Calculated properties

With LDA, we obtain for perovskite-phase SrTiO3 ((110) film clamped to the lattice of SrVO3, space group Imma, pseudocubic axes a ≤ b) (remark: the same calculation in r2SCAN+rVV10 missed its lab check; functionals disagree on whether it's polar; r2SCAN+rVV10 missed a lab check of how strain shifts anatase's soft mode; omits the quantum motion that keeps real SrTiO3 non-polar) a soft-mode fraction of the ionic dielectric tensor component ε_ion,aa of 0.50 and a proportion of the ionic dielectric response along b arising from the soft phonon of 0.50.
Calculations on rutile TiO2 ((101) film at 0% biaxial strain, space group I212121, the ideal rutile cell's axes) with GGA-PBEsol (remark: the same calculation in r2SCAN+rVV10 missed its lab check; its symmetry isn't settled; r2SCAN+rVV10 missed a lab check of how strain shifts anatase's soft mode; undoped rutile TiO2 comes out much too soft) yield a soft-mode fraction of the ionic dielectric tensor component ε_ion,aa of 0.92 and a proportion of the ionic dielectric response along b arising from the soft phonon of 0.93.
With r²SCAN+rVV10, we obtain for Sr5Ti4O13 in the Ruddlesden-Popper structure ((001) film at 0% biaxial strain, space group Ccce, the ideal Ruddlesden-Popper cell's axes a ≤ b) (remark: this method missed its lab check; functionals disagree on whether it's polar; r2SCAN+rVV10 missed a lab check of how strain shifts anatase's soft mode) a soft-mode fraction of the ionic dielectric tensor component ε_ion,aa of 0.73, a proportion of the ionic dielectric response along b arising from the soft phonon of 0.73 and a relative weight of the soft mode in the phonon part of the permittivity (E ∥ c) of 0.29.